Simulation summary

Compound	Symmetry	Method	Energy relative to the C2221 structure [meV/atom]
SiO2	P6222	PBE	9.51